{"formula": "VRu3", "sg": "Pm-3m, #221", "xc": "r2SCAN meta-GGA", "formation energy [eV per atom]": -0.09}
{"formula": "Ca6SeTeS4", "sg": "C2, #5", "xc": "r2SCAN meta-GGA", "formation energy [eV per atom]": -2.31}
{"formula": "CuInSn2", "sg": "P4/mmm, #123", "xc": "r2SCAN meta-GGA", "formation energy [eV per atom]": 0.17}
{"formula": "YCoAl5", "sg": "P4/mmm", "xc": "DFT-LDA", "remark": "doubtful: it includes the strain energy of another functional's geometry", "formation energy [eV per atom]": -0.52}
{"formula": "YZrAs", "sg": "P4/nmm", "xc": "r2SCAN-L", "remark": "doubtful: it includes the strain energy of another functional's geometry", "formation energy [eV per atom]": -1.05}
{"formula": "gahnite (zinc aluminate)", "xc": "AM05", "remark": "doubtful: it includes the strain energy of another functional's geometry", "formation energy [eV per atom]": -2.56, "experiment": "formation enthalpy = -2067 kJ/mol (cubic)"}
{"formula": "Mg6Y6PdPtAg2Al2", "sg": "P-6, #174", "xc": "BEEF-vdW", "formation energy [eV per atom]": -0.46}
{"formula": "CdHg2SeO6", "sg": "P-1", "xc": "mBEEF", "remark": "doubtful: it includes the strain energy of another functional's geometry", "formation energy [eV per atom]": -0.82}